formula & case & functional & remark & electron barrier from the Fermi level to the oxide's CBM [eV] \\
\hline
stack of monoclinic HfO2(010) between TiN(001) electrodes with 3.7 more O per nm² & interface 2 & LAK & one small model of the interface; the same calculation in HSE06 failed its lab check & 1.81 \\
a-HfO2 sandwiched between two TaN(001) electrodes & interface 2 & PBEsol & one small model of the interface; the same calculation in HSE06 failed its lab check & 0.62 \\